DFT results

Compound  Case  Method  Remark  Result
gaseous Ta(SiH3)Cl4⁺  doublet, rearranged, cation of: tetrachloro(silyl)tantalum  ωB97X-D3(BJ)  -  ZPE correction 0.863 eV
gaseous [(LiCl)2]⁺  doublet, cation of: lithium chloride dimer  ωB97X-D3(BJ)  -  ZPE correction 0.105 eV
gaseous GeCpCl3⁻  doublet, anion of: trichloro(cyclopentadienyl)germane  ωB97X-D3(BJ)  -  ZPE correction 2.360 eV
gaseous InEt(hmds)⁺  singlet, cation of: (bis(trimethylsilyl)amido)(ethyl)indium  ωB97X-D3(BJ)  -  ZPE correction 8.038 eV
gaseous InH(NMe2)  name: (dimethylamido)hydridoindium  ωB97X-D3(BJ)  -  ZPE correction 2.360 eV
gaseous ZrH2Cl  name: chlorodihydridozirconium  ωB97X-D3(BJ)  a structure keeps a stray imaginary mode  ZPE correction 0.289 eV
gaseous BCl2(OtBu)  name: (tert-butoxy)dichloroborane  ωB97X-D3(BJ)  -  ZPE correction 3.657 eV
gaseous Al(iPr)Cl⁻  singlet, anion of: chloro(isopropyl)aluminium  ωB97X-D3(BJ)  -  ZPE correction 2.537 eV
gaseous SiMe2(OSiH3)⁻  singlet, anion of: dimethyl(siloxo)silicon  ωB97X-D3(BJ)  -  ZPE correction 2.776 eV
gaseous SeBr⁻  singlet, anion of: selenium monobromide  ωB97X-D3(BJ)  -  ZPE correction 0.017 eV; ω_harm 282 cm^-1
gaseous SiHFClI⁻  doublet, anion of: chlorofluoroiodosilane  ωB97X-D3(BJ)  -  ZPE correction 0.346 eV; harmonic wavenumber of the lowest-frequency vibration 100 cm^-1; highest vibrational frequency in the harmonic approximation 2147 cm^-1
gaseous IrHF⁺  triplet, cation of: fluorohydridoiridium  ωB97X-D3(BJ)  -  ZPE correction 0.236 eV